At the DFT-r2SCAN level, orthorhombic AuRh2Mg3 (Cmmm, no. 65) shows a heat of formation of -0.58 eV atom⁻¹.

According to r2SCAN+SOC, rhombohedral Ag6SbAsS6 (R3, no. 146) has a hole-band spin splitting of 0.00 meV, a SOC-induced conduction-band spin splitting of 4 meV and a k-linear conduction-band spin-splitting coefficient of 0.21 eV Å.